Crystal  System  Theory  Remark  Result
Ru(0001) surface with a 1/4 ML p(2×2) oxygen adlayer in hcp hollow sites  O atom (bonded to Mo, and to Ru of the surface) of intact adsorbed MoOCl4, coverage 0.99 per nm²  r²SCAN+rVV10  at best metastable, as a reacted form is lower  bond length O-Mo 1.74 Å; bond length O-Ru (to the surface) 2.13 Å; height above the adsorbate-free surface's top heavy atom 0.9 Å
hydroxylated anatase TiO$_2$(001) at a terminal OH coverage of 4.7 nm⁻²  O atom (in ClMoO2; bonded to Mo, and to Ti of the surface) of the adsorbed product of the step O-H* + MoO2Cl2 → O-MoO2Cl* + HCl, coverage 0.78 per nm²  r²SCAN+rVV10  the real surface's full reconstruction is left out; the product may have lower forms  bond length O-Mo 1.81 Å; bond length O-Ti (to the surface) 1.93 Å; height above the adsorbate-free surface's top heavy atom 0.3 Å
bare AlN (10-10) substrate  O atom (in ClMoO2; bonded to Mo) of reacted MoO2Cl2 (split into ClMoO2 (on Al and N) and Cl (on Al)), coverage 1.08 per nm²  r²SCAN+rVV10  other products may be lower  bond length O-Mo 1.67 Å; height above the adsorbate-free surface's top heavy atom 2.9 Å
bare Al(111)  O atom (in ClMoO2; bonded to Mo, and to Al of the surface; one of 2 alike) of the adsorbed product of the step MoO2Cl2 → MoO2Cl* + Cl*, coverage 0.91 per nm²  r²SCAN+rVV10  not fully relaxed in its magnetic state; the product may have lower forms  bond length O-Mo 1.83 Å; bond length O-Al (to the surface) 1.82 Å; height above the adsorbate-free surface's top heavy atom 2.0 Å
adsorbate-free Ir(111)  O atom (bonded to Mo, and to Ir of the surface) of intact adsorbed MoO2Cl2, coverage 0.98 per nm²  r²SCAN+rVV10  partly dissociated, with a bond stretched by over 18%; at best metastable, as a reacted form is lower  bond length O-Mo 1.80 Å; bond length O-Ir (to the surface) 2.06 Å; height above the adsorbate-free surface's top heavy atom 2.1 Å
bare GaAs (110) substrate  O atom (in ClMoO2; bonded to Mo, and to Ga of the surface; one of 2 alike) of the adsorbed product of the step MoO2Cl2 → MoO2Cl* + Cl*, coverage 0.74 per nm²  r²SCAN+rVV10  the product may have lower forms  bond length O-Mo 1.73 Å; bond length O-Ga (to the surface) 2.15 Å; height above the adsorbate-free surface's top heavy atom 0.9 Å